Simulation summary

With TASK, we obtain for an O vacancy with added H near the interface of amorphous Al2O3 on β-Ga2O3(-201) (1.1 Å into the β-Ga2O3 from interface 1) (remark: one site in one model; shallow levels aren't counted; the passivant doesn't stay bonded at the defect; its depth differs with its charge) a stable charge with the Fermi level at the VBM of β-Ga2O3 of 3 e and a stable charge with the Fermi level at the CBM of β-Ga2O3 of 1 e.